Formula; Symmetry; Case; Theory; Remark; Average first-shell bond length around the Ge site [Å]
GeO2; C2/m; -; DFT-PBE; -; 1.891
cadmium germanium nitride; P3m1; P = 3 GPa; DFT-PBE; doubtful; 1.761